Simulation summary

We ran DFT-HSE06 on CuHg2InSe4 [I-4] and found that its me* is 0.03 m_0.
When NaIn3Sb2Te2 [P-4m2] is calculated with r²SCAN+SOC, the V/N is 37.0 Å^3/atom.